First-principles data

Crystal & Symmetry & Functional & p-type doping limit above the VBM [eV] & n-type doping limit below the conduction band minimum [eV] \\
\hline
CdZn3S4 & #121 & the study of doping limits (r2SCAN, against HSE06's band edges) & -0.21 & -0.09 \\
In3AlO6 & #62 & the study of doping limits (r2SCAN, against HSE06's band edges) & 1.07 & -1.26 \\
K4Sn2GeSi & I-4 & the study of doping limits (r2SCAN, against HSE06's band edges) & -0.11 & -0.20 \\
potassium bismuthate & #148 & the study of doping limits (r2SCAN, against HSE06's band edges) & 1.91 & -1.52 \\
FeSi-type osmium monosilicide & - & the study of doping limits (r2SCAN, against HSE06's band edges) & -0.85 & 0.37 \\
PtAsP & #198 & the study of doping limits (r2SCAN, against HSE06's band edges) & -1.17 & -0.84 \\
RbSnP & P63mc & the study of doping limits (r2SCAN, against HSE06's band edges) & -0.79 & 0.05 \\
pyrochlore yttrium dititanate & - & the study of doping limits (r2SCAN, against HSE06's band edges) & 1.56 & 0.43 \\
Mg3HgTe8 & #148 & the study of doping limits (r2SCAN+rVV10, against HSE06's band edges) & -0.15 & -0.07 \\
Ag2AuIn3O6 & #12 & the study of doping limits (r2SCAN+rVV10, against HSE06's band edges) & -0.57 & -0.17 \\
InGaAs2 & #33 & the study of doping limits (r2SCAN+rVV10, against HSE06's band edges) & -0.81 & -0.65 \\
calcium oxide & #194 & the study of doping limits (r2SCAN, against HSE06's band edges) & 0.06 & 0.39 \\